Calculated properties

According to DFT-PBEsol, tantalum monosulfide (No. 194) has a volume of 15.0 Å³ per atom. At the DFT-PBEsol level, Hf4Zr (No. 87) (at the lattice parameters of Sc4Zr) shows a resistivity at 300 K of 53.3 μΩ cm. At the DFT-PBEsol level, NbCrCo (No. 74) (external pressure of 3 GPa) shows a density of states within about 0.2 eV of the Fermi level of 1.345 states/eV per atom. According to MACE-MPA-0 (machine-learned potential), Ga2BiSbO8 (No. 65) has a volume of 11.8 Å³ per atom. According to DFT-PBEsol, aluminum monophosphide (No. 136) ((100)-plane biaxial strain: -1.5%) (remark: without LO-TO splitting) has a top optical phonon of 468 cm⁻¹. According to r2SCAN+rVV10, MnNiPdSe6 (No. 149) (remark: not the ground state) has a density of 6.492 g/cm³, a mean distance to the nearest neighbour of 2.425 Å, a lattice constant a of 6.267 Å, a lattice constant c of 5.218 Å and a mean distance from the Se site to its 3 nearest neighbours of 2.463 Å. At the DFT-PBEsol level, AlSi (No. 11) shows an energy of formation of 0.13 eV per atom. According to DFT-PBEsol, MgCdGe2P3As (No. 1) (+3% [010] uniaxial strain) has a volume of 22.8 Å³ per atom. At the DFT-PBEsol level, MgHgSe2 (No. 115) ((001)-plane biaxial strain: +2.4%) shows an energy relative to the unstrained cell of 3.803 meV/atom and a mean in-plane stress, positive in tension of 0.919 GPa. According to DFT-PBEsol, PtCd3 (P4/mmm) has a density of states within about 0.2 eV of the Fermi level of 0.325 states/eV per atom, a shear modulus (Hill average) of 19.19 GPa, a Young's modulus (Hill average) of 53.83 GPa, an elastic constant C11 of 127.6 GPa, an elastic constant C12 of 68.42 GPa and an elastic constant C13 of 82.65 GPa. At the DFT (r2SCAN) level, Pb3GeSn2S2Se4 (No. 38) shows a volume of 27.2 Å³ per atom. According to DFT-PBEsol, Ba2LiO3 (No. 71) has a lowest optical phonon at the zone centre (negative if imaginary) of 56.20 cm⁻¹. According to DFT-PBEsol, Pd3CuNi2In6 (R-3) (on the lattice of Pd3CuAu2In6) has a calculated band gap of 0.00 eV. At the PET-OMAD-S (machine-learned potential) level, ScZr2Al (No. 119) shows an energy of formation of -0.27 eV per atom. According to DFT-PBEsol, HfNb3Se6 (No. 148) has a volume of 22.9 Å³ per atom. At the optB88-vdW level, aluminium monoselenide (No. 160) shows a calculated smallest direct gap of 1.920 eV.